DFT results

## ZnTe in F-43m, Ge on Zn's site, neutral, 1e20 defects/cm³
HSE06 (partly with r2SCAN force constants) + T-matrix and Boltzmann transport results
remark: the same calculation in r2SCAN missed its lab check; from a small supercell, whose images affect the defect strongly
phononic thermal conductivity k_ph at 200 K: 10.1 W m⁻¹ K⁻¹
phononic thermal conductivity k_ph at 400 K: 5.75 W m⁻¹ K⁻¹
phononic thermal conductivity k_ph at 600 K: 3.97 W m⁻¹ K⁻¹